[VASP (PBEsol with hybrid band edges)] 4H-SiC sample with 10^18.5 gallium impurity atoms per cubic centimeter, grown at an anion share of 0.8 and a temperature of 2200 °C: log₁₀ of the hole density in cm⁻³ = 15.18, μ − μ_sat = -0.606 eV
[our DFT code (r2SCAN)] SnSe doped to 10^19 cm⁻³ with potassium, grown at 400 °C in 10^−2.5 bar of hydrogen with the anion chemical potential a fraction 1 of the way from the anion-poor to the anion-rich limit, and subsequently annealed at 275 °C: log₁₀ of the hole density in cm⁻³ = 19.76, log10 of the compensating charge density in e/cm³ = 12.87, log10 of the solubility limit in cm⁻³ = 18.17, μ − μ_sat = 0.114 eV
[VASP (PBEsol)] Si with 10% Ge, doped with 10^19.55 cm⁻³ Ga, grown at 650 °C: log₁₀ of the hole density in cm⁻³ = 19.55, acceptor energy level = 0.0334 eV, μ − μ_sat = 0.00894 eV
[VASP (PBEsol)] GaAs doped to 10^17.44 cm⁻³ with zinc, grown at 600 °C in 10^−4 bar of hydrogen with the anion chemical potential a fraction 0.7 of the way from the anion-poor to the anion-rich limit, and subsequently annealed at 600 °C: log₁₀ of the hole density in cm⁻³ = 17.40, acceptor energy level = 0.0212 eV, log10 of the compensating charge density in e/cm³ = 12.97, μ − μ_sat = -1.03 eV
[HSE (25% exact exchange in Si, 33% in Ge) defect energies in mass action] silicon (dopant: boron, concentration: 10^20.3 atoms/cm³, growth temperature: 1200 °C): log₁₀ of the hole density in cm⁻³ = 20.30, μ − μ_sat = 0.357 eV
[VASP (PBEsol)] Si, doped with 10^17.5 cm⁻³ B and 10^20 cm⁻³ Sn, grown at 1200 °C with 10^−6 bar of hydrogen: log₁₀ of the hole density in cm⁻³ = 17.47, acceptor energy level = 0.0263 eV, log10 of the compensating charge density in e/cm³ = 12.99, μ − μ_sat = -0.153 eV
[VASP (PBEsol with hybrid band edges)] 4H-SiC sample with 10^19.1 aluminum impurity atoms per cubic centimeter, grown at an anion share of 1 and a temperature of 1900 °C: log₁₀ of the hole density in cm⁻³ = 16.73, log10 of the compensating charge density in e/cm³ = 15.5, μ − μ_sat = -0.641 eV
[VASP (PBEsol)] Cu2O, doped with 10^15 cm⁻³ Mg, grown at 650 °C with anion share 0: log₁₀ of the hole density in cm⁻³ = 19.69
[VASP (PBEsol with hybrid band edges)] ZnTe with 10% CdTe, doped with 10^19.29 cm⁻³ As, grown at 1000 °C with anion share 0.5: log₁₀ of the hole density in cm⁻³ = 19.27, acceptor energy level = 0.0519 eV, log10 of the compensating charge density in e/cm³ = 17.67, μ − μ_sat = 0.0583 eV
[VASP (PBEsol with hybrid band edges)] silicon grown at 850 °C with gallium and carbon doping concentrations of 10^20.3 and 10^19.2 cm⁻³: log₁₀ of the hole density in cm⁻³ = 20.29, acceptor energy level = 0.0431 eV, μ − μ_sat = 1.15 eV
[VASP (PBEsol with hybrid band edges)] 10^19.91 cm⁻³ Ga-doped Ge after growth at 720 °C in 10^−1 bar of hydrogen followed by an anneal at 300 °C: log₁₀ of the hole density in cm⁻³ = 19.91, acceptor energy level = 0.00817 eV, log10 of the compensating charge density in e/cm³ = 12.14, μ − μ_sat = -0.358 eV
[VASP (PBEsol)] WS2 doped to 10^20.7 cm⁻³ with tantalum, grown at 600 °C in 10^−3.5 bar of hydrogen with the anion chemical potential a fraction 0.85 of the way from the anion-poor to the anion-rich limit, and subsequently annealed at 425 °C (remark: hydrogen from H2 or its compound with the anion, whichever gives it the lower chemical potential): log₁₀ of the hole density in cm⁻³ = 20.70, μ − μ_sat = 0.0745 eV
[VASP (PBEsol)] ZnTe (dopant: P, doping density: 10^18.82/cm³, growth: 1000 °C at anion share 1): log₁₀ of the hole density in cm⁻³ = 19.54, acceptor energy level = 0.0447 eV, log10 of the compensating charge density in e/cm³ = 15.13, μ − μ_sat = -0.241 eV
[our DFT code (r2SCAN)] InSe, doped with 10^17.28 cm⁻³ Cd and 10^20.5 cm⁻³ Te, grown at 650 °C with anion share 0.71: log₁₀ of the hole density in cm⁻³ = 17.17, log10 of the compensating charge density in e/cm³ = 15.78, log10 of the solubility limit in cm⁻³ = 18.29, μ − μ_sat = -0.170 eV
[VASP (PBEsol with hybrid band edges)] 4H-SiC crystal grown in hydrogen (10^−1 bar, 2100 °C, anion share 1) with Al incorporated at 10^18.8 cm⁻³ (remark: hydrogen from H2 or its compound with the anion, whichever gives it the lower chemical potential): log₁₀ of the hole density in cm⁻³ = 16.47, acceptor energy level = 0.354 eV, log10 of the solubility limit in cm⁻³ = 20.24, μ − μ_sat = -1.15 eV
[our DFT code (r2SCAN)] MoS2:Nb (20% WS2, [Nb] = 10^17.5 cm⁻³, growth temperature 1025 °C, anion share 0.7): log₁₀ of the hole density in cm⁻³ = 17.24, acceptor energy level = 0.100 eV, log10 of the solubility limit in cm⁻³ = 20.77, μ − μ_sat = -1.43 eV